DFT results

| Compound | Symmetry | System | Theory | Result | observed |
|---|---|---|---|---|---|
| WSi$_{3}$C$_{4}$ | #38 | -1.5% (001) biaxial strain | HSE06 | DOS within ~0.2 eV of E$_{F}$ 0.126 states/eV per atom; strain energy 6.029 meV/atom; mean biaxial stress (tension positive) -5.984 GPa | - |
| LaAuZnGa$_{2}$ | #119 | - | HSE06 | DOS within ~0.2 eV of E$_{F}$ 0.310 states/eV per atom; G$_{VRH}$ 49.29 GPa; Young's modulus E in the Hill approximation 124.3 GPa; C$_{11}$ 155.8 GPa; C$_{12}$ 33.28 GPa; C$_{13}$ 66.32 GPa | - |
| ZrTiGe$_{2}$Si$_{2}$ | #5 | - | WC | DOS within ~0.2 eV of E$_{F}$ 0.363 states/eV per atom | - |
| LaFe$_{2}$Si$_{2}$ | #139 | - | TM | DOS within ~0.2 eV of E$_{F}$ 0.670 states/eV per atom | - |
| CaScSe$_{2}$ | #123 | lattice parameters set to CaYSe$_{2}$ values | HSE06 | DOS within ~0.2 eV of E$_{F}$ 0.366 states/eV per atom; average Fermi velocity 6.037 10⁵ m/s | - |
| Pd$_{7}$Co | #225 | - | HSE06 | DOS within ~0.2 eV of E$_{F}$ 0.485 states/eV per atom; spin polarization near the Fermi level -67.28 %; maximum site-projected spin moment 2.586 μ_B | - |
| SrRhAs | P63/mmc | - | GAM | DOS within ~0.2 eV of E$_{F}$ 1.019 states/eV per atom; G$_{VRH}$ 23.69 GPa; Young's modulus E in the Hill approximation 62.92 GPa; C$_{11}$ 120.9 GPa; C$_{12}$ 78.04 GPa; C$_{13}$ 31.90 GPa | - |
| V$_{2}$MoIr | #123 | - | HSE06 | DOS within ~0.2 eV of E$_{F}$ 0.852 states/eV per atom; average Fermi velocity 3.729 10⁵ m/s | - |
| NbCu$_{3}$ | #221 | - | WC | DOS within ~0.2 eV of E$_{F}$ 1.753 states/eV per atom; average Fermi velocity 2.023 10⁵ m/s | - |
| Ti$_{2}$NbAu | #225 | - | PBEsol | DOS within ~0.2 eV of E$_{F}$ 0.639 states/eV per atom; average Fermi velocity 2.933 10⁵ m/s; G$_{VRH}$ 66.68 GPa; Young's modulus E in the Hill approximation 176.2 GPa; C$_{11}$ 258.0 GPa; C$_{12}$ 117.4 GPa | - |
| Al$_{5}$N$_{3}$As$_{2}$ | #160 | - | mTASK | DOS within ~0.2 eV of E$_{F}$ 0.287 states/eV per atom | - |
| Mo$_{4}$AlC$_{2}$As | #187 | - | HISS+SOC | DOS within ~0.2 eV of E$_{F}$ 0.539 states/eV per atom | - |
| BaNiSn$_{3}$ | #107 | - | HISS+SOC | DOS within ~0.2 eV of E$_{F}$ 0.292 states/eV per atom | - |
| MgNbPt$_{2}$ | #123 | - | PBEsol | DOS within ~0.2 eV of E$_{F}$ 0.387 states/eV per atom; average Fermi velocity 6.054 10⁵ m/s; G$_{VRH}$ 96.70 GPa; Young's modulus E in the Hill approximation 245.3 GPa; C$_{11}$ 340.8 GPa; C$_{12}$ 73.10 GPa | - |
| Sr3CaMg2 | P4/mmm | on the lattice of Ba3CaMg2 | vdW-DF3-opt1 | DOS within ~0.2 eV of E$_{F}$ 1.070 states/eV per atom | - |
| TiV$_{2}$RuN$_{2}$ | #44 | - | MS-PBEl | DOS within ~0.2 eV of E$_{F}$ 0.573 states/eV per atom | - |
| MoHfTaC$_{3}$ | #44 | - | HSEsol | DOS within ~0.2 eV of E$_{F}$ 0.310 states/eV per atom | - |
| Ti3VC3N | R3m | - | rMS-RPBEl | DOS within ~0.2 eV of E$_{F}$ 0.317 states/eV per atom | - |
| BiTeO | #139 | - | PBEsol | DOS within ~0.2 eV of E$_{F}$ 0.144 states/eV per atom; G$_{VRH}$ 14.63 GPa; Young's modulus E in the Hill approximation 41.01 GPa; C$_{11}$ 103.6 GPa; C$_{12}$ 69.62 GPa; C$_{13}$ 46.09 GPa | - |
| PtAu | #166 | lattice parameters set to PtPd values | LDA | DOS within ~0.2 eV of E$_{F}$ 0.564 states/eV per atom; average Fermi velocity 6.773 10⁵ m/s | - |
| ZrPt$_{2}$Se$_{4}$Te$_{2}$ | #156 | - | r2SCAN+rVV10+SOC | DOS within ~0.2 eV of E$_{F}$ 0.197 states/eV per atom | - |
| AgAl$_{3}$ | #63 | - | r2SCAN+rVV10 | DOS within ~0.2 eV of E$_{F}$ 0.351 states/eV per atom | - |
| cobalt disilicide (CoSi$_{2}$) | #140 | - | optB88-vdW | DOS within ~0.2 eV of E$_{F}$ 0.352 states/eV per atom | - |
| Ag$_{2}$CuSn | #10 | lattice parameters set to Ag$_{2}$CuAl values | r2SCAN | DOS within ~0.2 eV of E$_{F}$ 0.269 states/eV per atom; average Fermi velocity 10.61 10⁵ m/s; Drude ħω_p (rms average over x, y and z) 8.158 eV; directionally averaged resistivity–mean free path product 9.172 10⁻¹⁶ Ω m² | - |
| ZrTaAlC | #164 | - | WC | DOS within ~0.2 eV of E$_{F}$ 0.331 states/eV per atom; E − E(P63mc) 38.00 meV/atom | - |
| molybdenum diphosphide (MoP$_{2}$) | #12 | - | LDA | DOS within ~0.2 eV of E$_{F}$ 0.217 states/eV per atom | - |
| W2IrNi | Pmm2 | +1.5% uniaxial strain along [100] | r2SCAN+SOC | DOS within ~0.2 eV of E$_{F}$ 0.627 states/eV per atom; average Fermi velocity 4.182 10⁵ m/s; strain energy 4.524 meV/atom; σ$_{uniaxial}$ (tensile > 0) 6.760 GPa | - |
| Cu3Au-type MnNi$_{3}$ | - | - | r2SCAN+rVV10 | DOS within ~0.2 eV of E$_{F}$ 0.483 states/eV per atom; average Fermi velocity 4.675 10⁵ m/s; spin polarization near the Fermi level -25.45 %; maximum site-projected spin moment 3.598 μ_B | ordered moment 3.18 μB (for Mn, ordered alloy, average Mn moment) |
| LaY$_{2}$NO$_{2}$ | #164 | - | LDA | DOS within ~0.2 eV of E$_{F}$ 0.254 states/eV per atom | - |
| LaIrSn$_{3}$ | #107 | - | N12 | DOS within ~0.2 eV of E$_{F}$ 0.392 states/eV per atom | - |
| MgRh$_{5}$ | #155 | +2.4% biaxial (0001) strain at constant perpendicular cell length | r2SCAN | DOS within ~0.2 eV of E$_{F}$ 1.460 states/eV per atom; strain energy 23.83 meV/atom; mean biaxial stress (tension positive) 10.43 GPa | - |
| HfZrTi$_{2}$As$_{2}$ | #107 | under 5 GPa | PBEsol | DOS within ~0.2 eV of E$_{F}$ 0.486 states/eV per atom | - |